Calculated properties

compound & space group & case & method & remark & result & expt. \\
\hline
CaAl2O4 & P2_1/m & iron on the aluminum site (FeAl) (site 1 of 2), 1 out of 8 & MS0 & - & theoretical widest DOS gap near the Fermi level EF 1.040 eV; theoretical gap between the highest occupied and lowest unoccupied levels 1.040 eV & - \\
GeS2 & Fdd2 & tin on the germanium site (SnGe) (site 1 of 2), 1 out of 12 & ωB97X & - & theoretical widest DOS gap near the Fermi level EF 8.594 eV; theoretical gap between the highest occupied and lowest unoccupied levels 8.594 eV & undoped GeS2 (amorphous, glass): optical gap 3.2 eV (approximate) \\
In6Se5S & P3m1 & gallium on the indium site (GaIn) (site 2 of 6), 1 out of 18 & HSE06+D3(BJ) & - & theoretical widest DOS gap near the Fermi level EF 1.204 eV; theoretical gap between the highest occupied and lowest unoccupied levels 1.204 eV & - \\
SnGeSiO6 & P312 & neutral vacant oxygen site (VO), calculated in a cell of 27 atoms & DFT-r2SCAN & - & theoretical widest DOS gap near the Fermi level EF 2.000 eV; theoretical gap between the highest occupied and lowest unoccupied levels 2.000 eV & - \\
K2SO3 & P-3m1 & barium on the potassium site (BaK) (site 3 of 3), 1 out of 12 & DFT-HSE06 & doubtful: the cell's symmetry or starting geometry may have kept it from a lower structure & theoretical widest DOS gap near the Fermi level EF 5.211 eV; theoretical gap between the highest occupied and lowest unoccupied levels 0.000 eV & - \\
BaCaSbBr & R-3m & neutral vacant calcium site (VCa), calculated in a cell of 32 atoms & PBE0 & - & theoretical widest DOS gap near the Fermi level EF 1.597 eV; total spin moment per cell 2 μB; largest atomic spin magnetic moment 0.365 μB & - \\
Zn4O3S & I-42m & Se substituting for S, 1 in 4 & LAK & - & theoretical widest DOS gap near the Fermi level EF 1.513 eV; theoretical gap between the highest occupied and lowest unoccupied levels 1.513 eV & - \\
In2Ga2S3Se & R3m & neutral S vacancy (site 2 of 3), 32-atom cell & AK13 & - & theoretical widest DOS gap near the Fermi level EF 0.929 eV; theoretical gap between the highest occupied and lowest unoccupied levels 0.929 eV & - \\
PbSnS3 & Pnma & - & DFT (LDA) & - & theoretical widest DOS gap near the Fermi level EF 0.837 eV; theoretical gap between the highest occupied and lowest unoccupied levels 0.837 eV & band gap 1.05 eV (orthorhombic) \\
Ba2MnTe3 & Pnma & sulfur on the tellurium site (STe) (site 3 of 3), 1 out of 24 & DFT-HSE06 & not the ground state & theoretical widest DOS gap near the Fermi level EF 1.871 eV; theoretical gap between the highest occupied and lowest unoccupied levels 1.871 eV; total spin moment per cell 40 μB; largest atomic spin magnetic moment 4.601 μB & - \\
LaCO & C2/m & boron on the carbon site (BC), 1 out of 8 & HSE06@PBE & - & theoretical widest DOS gap near the Fermi level EF 1.884 eV; theoretical gap between the highest occupied and lowest unoccupied levels 1.630 eV; total spin moment per cell 1 μB; largest atomic spin magnetic moment 0.127 μB & - \\
rutile SnO2 & P4_2/mnm & manganese on the tin site (MnSn), 1 out of 8 & DFT-PBEsol & - & theoretical widest DOS gap near the Fermi level EF 1.174 eV; theoretical gap between the highest occupied and lowest unoccupied levels 1.174 eV & SnO2 (P42/mnm): band gap 3.5 eV (n-type electrode) \\